imiterite (Ag2HgS2) in P21/c, (010) surface, 3.9 Å film by DFT-HSE06 → calculated minimum vertical band gap 2.488 eV
(11-20) trigonal Nb2Ta2CN3 surface in No. 164, 4.6 Å film by HSE12 → work function φ 4.0 eV
Au2HgSiSTe2Se in Cm by optPBE-vdW (remark: doubtful: the cell and its end members may not have kept one structure) → mixing energy relative to Au2HgSiSSe3 and Au2HgSiSTe3 in the Cm structure 4.712 meV atom⁻¹
orthorhombic MoNbB2 in No. 38, vanadium on the Nb site, 1 in 7 by DFT-r2SCAN → near-Fermi-level density of states (DOS, window half-width ≈ 0.4 eV) 0.374 states/eV per atom